Calculated properties

Q: What does ωB97M-V/SMD//B3LYP-D4 give for the transition state in the aqueous oxidation of the Si-Si bond of Si(OH)2-Si on an edge of a ten-atom cage cut from silicon and capped with H, as on a (100) face (a cluster model of silicon) by ClO⁻ (3 further explicit waters, etchant at 1 mol/L, one-step oxidation; at this point: 2 Si-O bonds form, Si-Si breaks and O-Cl breaks)?
A: The Wiberg bond index (WBI) for the Si-Si bond to the departing group is 0.86, the partial charge on the central Si from IAO population analysis is 1.17 e, the leaving Si atom charge (IAO) is -0.06 e and the WBI(Si–O, forming) is 0.21.

Q: What does ωB97M-V/SMD//B3LYP-D4 give for the second transition state in the aqueous cleavage of the Si-Si bond of Si(OH)3-SiH2F (a cluster model of silicon) by water (3 further explicit waters, in pure water, associative path; at this point: Si-Si breaks and H transfer)?
A: The Wiberg bond index (WBI) for the Si-Si bond to the departing group is 0.35, the partial charge on the central Si from IAO population analysis is 1.80 e and the leaving Si atom charge (IAO) is 0.34 e.

Task: estimate the ωB97M-V/SMD//B3LYP-D4 result for the first transition state in the aqueous cleavage of the Si-Si bond of SiH2F-SiH3 (a cluster model of silicon) by HF with H3O⁺ (3 further explicit waters, etchant at 1 mol/L, its parts already together, associative path; at this point: Si-F forms and H transfer).
Answer: Wiberg bond index (WBI) for the Si-Si bond to the departing group 0.97, partial charge on the central Si from IAO population analysis 0.90 e, leaving Si atom charge (IAO) 0.35 e and WBI(Si–F, forming) 0.22

Task: estimate the ωB97M-V/SMD//B3LYP-D4 result for the second transition state in the aqueous oxidation of the Si-Si bond of Si(SiH3)F2-SiH3 (a cluster model of silicon) by H2O2 (2 further explicit waters, etchant at 1 mol/L, multistep oxidation; at this point: Si-O forms, Si-Si breaks, O-O breaks and 2 H transfers).
Answer: Wiberg bond index (WBI) for the Si-Si bond to the departing group 0.79, partial charge on the central Si from IAO population analysis 1.25 e and leaving Si atom charge (IAO) 0.23 e

Task: estimate the ωB97M-V/SMD//B3LYP-D4 result for the second transition state in the aqueous oxidation of the Si-Si bond of SiF2-Si on an edge of a ten-atom cage cut from silicon and capped with H, as on a (100) face (a cluster model of silicon) by H2O2 with NH3 (3 further explicit waters, etchant at 1 mol/L, its parts already together, multistep oxidation; at this point: Si-O forms, Si-Si breaks and O-O breaks).
Answer: Wiberg bond index (WBI) for the Si-Si bond to the departing group 0.67, partial charge on the central Si from IAO population analysis 1.35 e and leaving Si atom charge (IAO) -0.05 e